With DFT-LDA, we obtain for sodium bismuth selenide (NaBiSe$_2$) (space group R3m) an electron band mass of 0.15 mₑ.